(110) face of silicon capped with chlorine atoms, reaction GeH2(g) + Cl* → GeH2Cl* (insertion in a surface bond) at a surface Si atom, lateral cell area of 1.25 nm² by r2SCAN+rVV10 (remark: not checked against measurements; includes the strain of a crowded layer) => E_ads before reaction (negative = bound) -0.46 eV, E(product) − E(separated reactants) -0.28 eV